Calculated properties

Q: What does r2SCAN give for an interstitial cobalt atom in w-indium nitride?
A: The r<sub>min</sub>(Co–N), charge state q = +3 is 1.89 angstrom and the r<sub>min</sub>(Co–N), charge state q = +2 is 1.87 angstrom.

Task: estimate the DD-RSH-CAM result for a substitutional cobalt impurity at the scandium site in ScAl<sub>7</sub>N<sub>8</sub> (Cm) (an ordered alloy).
Answer: r<sub>min</sub>(Co–N), charge state q = -1 2.02 angstrom and magnitude of the Co displacement from its lattice site for defect charge -1 0.05 angstrom

Q: What does r2SCAN give for a substitutional cobalt impurity at the indium site in InAl<sub>7</sub>N<sub>8</sub> (Cm) (an ordered alloy) (remark: this charge state isn't settled)?
A: The r<sub>min</sub>(Co–N), charge state q = +1 is 1.90 angstrom and the magnitude of the Co displacement from its lattice site for defect charge +1 is 0.02 angstrom.

Task: estimate the DD-RSH-CAM result for Co on Ga's site in wurtzite GaN (P63mc).
Answer: r<sub>min</sub>(Co–N), charge state q = 0 1.94 angstrom, magnitude of the Co displacement from its lattice site for defect charge 0 0.02 angstrom, r<sub>min</sub>(Co–N), charge state q = -1 2.02 angstrom and magnitude of the Co displacement from its lattice site for defect charge -1 0.00 angstrom